{"compound": "Ir8Ge", "space_group": "I4/mmm", "system": "+2% biaxial strain in the (110) plane", "method": "PET-OMat-S (machine-learned potential)", "energy relative to the unstrained structure [meV atom⁻¹]": 9.113, "mean in-plane stress σ∥ (positive = tensile) [GPa]": 5.001}
{"compound": "ScRhCoSi₂", "space_group": "C2", "system": "+0.5% uniaxial deformation along [100]", "method": "PET-OMat-S (machine-learned potential)", "energy relative to the unstrained structure [meV atom⁻¹]": 0.282, "tension-positive uniaxial stress [GPa]": 1.202}
{"compound": "TaSbRh6", "space_group": "P4/mmm", "system": "-1.2% uniaxial strain along [110]", "method": "MACE-MPA-0 (machine-learned potential)", "energy relative to the unstrained structure [meV atom⁻¹]": 2.322, "tension-positive uniaxial stress [GPa]": -4.184}
{"compound": "CaNb₂S₆", "space_group": "C2/m", "system": "under uniaxial strain of -3% in the [100] direction, other dimensions fixed", "method": "r2SCAN meta-GGA", "energy relative to the unstrained structure [meV atom⁻¹]": 5.787, "tension-positive uniaxial stress [GPa]": -2.312}